First-principles data

revTPSS run on (11-20) ordered SnSe0.5Te0.5 surface (space group R-3m), thickness t = 8.7 Å (remark: doubtful: it includes the strain energy of another functional's geometry) finished: E_surf = 0.26 J/m²
SCAN run on orthorhombic Al6Mn, Co replacing Mn (CoMn), 1 in every 4 substituted finished: electronic density of states near the Fermi level (within about 0.4 eV) = 0.294 states/eV per atom
r²SCAN run on TaWS4 (tantalum tungsten sulfide), Nb replacing Ta (NbTa) in a sheet, 1 in every 6 substituted finished: WF = 6.00 eV
PBE run on Hf3S4Se2SnTe2, two-dimensional (2D) nanosheet finished: E_form = -1.04 eV atom⁻¹
PBEsol run on ordered InGa0.5Al0.5S3 (space group Cm) finished: atomic volume = 21.8 Å^3/atom
PBE run on Li3Se2TeTl (space group P4/mmm) finished: E_form = -0.61 eV atom⁻¹
SevenNet-l3i5 (machine-learned potential) run on SrPbHfTiO6 (space group Pmmm) finished: largest normal-mode wavenumber at the simulation cell's Brillouin-zone center = 779.5 cm-1
PW91 run on NiH (space group Fm-3m), (110) surface, 21.1 Å film finished: WF = 4.52 eV
PBE run on (11-20) tr6-CaSi2 surface, thickness t = 5.8 Å finished: E_surf = 0.78 J/m²
PET-OMat-S (machine-learned potential) run on (100) marcasite-type RuSb2 surface (space group Pnnm), thickness t = 12.0 Å finished: E_surf = 1.56 J/m²
optB88-vdW run on (010) AlBN2 surface (space group Cm), thickness t = 8.2 Å (remark: doubtful: it includes the strain energy of another functional's geometry) finished: E_surf = 1.67 J/m²
LDA run on KCoO2 (potassium cobalt oxide) (space group Cmme), Pb replacing Co (PbCo), 1 in every 8 substituted finished: unit-cell edge length a = 5.282 Å, unit-cell parameter b = 5.294 Å, c-axis lattice parameter = 7.936 Å, mean nearest-neighbor distance dNN of the dopant site = 2.065 Å, change in average atomic volume = 5.562 %
PBE+D3(BJ) run on ordered Hf0.5Ti0.5SSe (space group P2/m), neutral Ti self-interstitial (Ti_i), supercell size: 24 atoms finished: electronic density of states near the Fermi level (within about 0.4 eV) = 0.443 states/eV per atom
PET-MAD-S 1.6 (machine-learned potential) run on (11-20) WZ AlAs surface, thickness t = 8.0 Å finished: E_surf = 0.76 J/m²
PBE run on L10 FePt (space group P4/mmm), Au replacing Pt (AuPt), 12.5% Au-doped, under +1.6% (001) epitaxial strain finished: electronic density of states near the Fermi level (within about 0.4 eV) = 0.779 states/eV per atom, electron spin polarization in an energy window around EF = -54.03 %, net spin magnetisation per cell = 26.61 Bohr magnetons, largest local spin magnetic moment μ_spin = 2.976 Bohr magnetons
PET-OMat-S+D3(BJ) (machine-learned potential) run on ordered Ge1.5Si1.5N4 (space group P-6) finished: bulk elastic modulus = 202 GPa